Ga2AlP3 (space group P3m1)
functional: PET-OMAD-S (machine-learned potential)
formation enthalpy: -0.46 eV atom⁻¹